Calculated properties

## hydroxylated hexagonal La2O3(0001), with 10.0 OH per nm², C atom (in C12H29N3Ta; bonded to 3 H and C; one of 7 alike) of the adsorbed product of the step O-H* + Ta(NtBu)(NEt2)3 → O-Ta(NtBu)(NEt2)2* + HNEt2, coverage 0.83 per nm²
r2SCAN ΔSCF on r2SCAN+rVV10 geometries results
remark: not checked against measurements; one of several forms of this termination; the surface is metastable, as it has a lower form; the product may have lower forms
initial-state part of the C 1s shift (relative to C bonded to 3 H and C in gaseous Ta(NtBu)(NEt2)3, C-C 1.53 Å): -0.45 eV